crystal; space group; system; functional; remark; result
amorphous HfOF2; -; reaction HfH3* + F* + SiH4(g) → HfH4* + SiH3F(g) at a top Hf atom (originally bonded to 6 F), surface unit cell of 1.39 nm²; rev-vdW-DF2//r2SCAN+rVV10; "not checked against measurements; one site of one small amorphous model"; reaction energy for uptake of the ligand 0.69 eV
HfZrO4; No. 7; C(O)–Mg(Hf) pair, polar orthorhombic phase, Hf and Zr in alternate (001) planes, charge +1, spin 1/2, on the O site with 2 Hf and 1 Zr at a mean 2.11 Å, about C1 symmetry, nucleus: O with 2 Zr at 2.10 to 2.30 Å and 2 Hf at 2.13 to 2.20 Å, 2.61 Å from the atom with the most spin; r2SCAN on HSE06 geometries; "this charge is never the stable one; in a test radical the isotropic part was over 25% off the all-electron value"; "isotropic hyperfine parameter a for ¹⁷O -14.1 MHz; electron–nuclear dipolar coupling constant T for ¹⁷O (A∥ = A_iso + 2T) -3.65 MHz"
near-interface V_Si decorated with H at the HfSiO4–Si(001) interface; -; top interface HfSiO4/Si(001), no. 1, 3.1 Å on the Si side; HSE06; "one site in one model; its depth differs with its charge; this method missed its lab check"; thermodynamic transition level ε(+1/0) relative to the Si valence band maximum 0.25 eV
the reaction SiH4* → SiH3* + H* on Si-terminated tetragonal MoSi2(112) precovered with 9.7 F per nm²; -; 1.24 nm² cell; rev-vdW-DF2; "this method missed its lab check on clean surfaces' barriers; the surface itself rearranges; the barrier may be too high, as the path starts above the reactants' lowest state; the layer rearranges into a higher form than its reference, and a lower one may exist; may include a further rebuilding of the surface"; "reaction barrier measured from the adsorbed reactant 1.09 eV; reverse activation energy relative to the separately adsorbed products 1.10 eV"
diamond-cubic Ge; No. 227; As(Ge)–V(Ge) pair, at the measured lattice, charge 0, spin 1/2, about Cs symmetry, nucleus: Ge with 4 Ge at 2.44 to 2.49 Å, 5.85 Å from the atom with the most spin, mean of 2 alike; PBEsol on HSE06 geometries; "probably depends on the cell's size; sensitive to the k-mesh; rough, as it's sensitive to the k-mesh; the isotropic part lacks core polarization"; "isotropic component of the germanium-73 hyperfine tensor -6.95 MHz; anisotropic ⁷³Ge hyperfine coupling constant b (A∥ = a + 2b) -1.88 MHz"
tetragonal SrTiO3; -; La(Sr)–V(O) pair, charge +3, on the O site with 2 Ti at 1.96 Å and 4 Sr at 2.67 to 2.85 Å, atom: Ti with 5 O at 1.78 to 1.95 Å, 2.1 Å from the defect; r2SCAN ΔSCF; such values missed their lab check, which had only other elements; "Ti 2p binding energy shift with respect to the pristine bulk -0.23 eV; Ti 2p initial-state CLS vs. defect-free bulk -0.37 eV; final-state contribution to the Ti 2p core-level shift relative to the perfect crystal 0.14 eV"
amorphous In-Ga-Zn-O (In:Ga:Zn = 1:4:1); -; "O atom (bonded to 1 In and 3 Ga; 3.32 Å from the defect) at interstitial H (charge +1; as a hydroxyl; nearest metals Zn at 2.5 Å, Ga at 2.5 Å, Ga at 2.6 Å, Zn at 2.6 Å and Ga at 2.7 Å)"; r²SCAN; "not checked against measurements; a learned potential made the glass; without the cell's charged background, about 0.2 eV higher per unit of positive charge; with the core hole its sign may differ"; "ΔEB(O 1s, initial state) with respect to the pristine-film O average -0.21 eV; defect-induced initial-state shift in the O 1s binding energy of the same atom -0.10 eV"
a-LaAlO3; -; reaction Al-O + H2O → Al-OH + H-O of one molecule with one Al-O bond, single site picked for low TS energy, d(Al–O) = 1.71 Å, attacked Al coordination 4 O, leaving O coordination 1 Al + 2 La, angles to the bond at that O = 128°, 130°; PBE0-D3(BJ) on r2SCAN+rVV10 geometries; "barely checked against measurements; a learned potential made the glass; other bonds change too; probably about 0.2 eV too low, to judge by coupled cluster on molecules; the search is unsure in glasses with a metal; includes the molecule's move from another atom, where it may react more easily; the attacked bond doesn't fully break"; activation energy relative to the molecule's lowest-energy state next to the bond 0.28 eV
amorphous In-Ga-Zn-O (In:Ga:Zn = 1:2:1); -; "O atom (bonded to 3 Ga and 1 Zn; 2.91 Å from the defect) at an O vacancy with one H 3.9 Å away (charge -1; as H on metal; the missing O was bonded to 1 In and 2 Ga; the metals nearest to the vacant site are In at 1.4 Å, Ga at 1.7 Å, Zn at 2.2 Å, Ga at 2.8 Å and Zn at 3.6 Å)"; HSE06 on r2SCAN geometries; "such values missed their lab check; a learned potential made the glass; metals trap two of the electrons, and in HSE06 such forms are almost never as stable as charge +1"; ¹⁷O NMR quadrupolar coupling parameter C_Q 2.50 MHz
amorphous In-Ga-Zn-O (In:Ga:Zn = 5:1:6); -; Zn atom (bonded to 5 O at 2.01 to 2.17 Å), sample 6, generated by quenching, no defect introduced; r2SCAN with semicore states; "such values missed their lab check; a learned potential made the glass"; C_Q(⁶⁷Zn) 16.2 MHz
hydrogenated amorphous carbon (a-C:H) with 36% H (modelled as C96H54); -; reaction C-C + HBr → C-Br + H-C of one molecule with one C-C bond, at one 1.58 Å bond picked for a low transition state, with the attacked C bonded to 4 C, and the leaving C to 1 H and 2 C at angles of 110° and 125° to the bond; transition-state theory on r2SCAN+rVV10; "not checked against measurements; the glass is a bond-switching model; may be several orders of magnitude too high; the molecule is no longer intact at the start; a higher saddle may lie on the way; no tunnelling or back reaction"; log10(k/s⁻¹) at 25 °C, with the molecule already next to the bond -19.5
C diffusion along the coincidence interface of Cu(111) with Mo(110); -; matched at 10:8 surface cells, rotated by 5.3°, Mo strained by 0.3% and -1.7%; PBEsol; "the same calculation in r2SCAN missed its lab check; an idealized interface"; "Q = E_f + Em along [-101] (E_f = 0 if no defect must form) 1.14 eV; Q = E_f + Em along [1-21] (E_f = 0 if no defect must form) 1.46 eV; activation energy difference relative to bulk diffusion, along the easiest direction -0.06 eV; ΔQ + E_seg for the direction of lowest activation energy, with ΔQ = Qgb − Q_bulk -2.03 eV"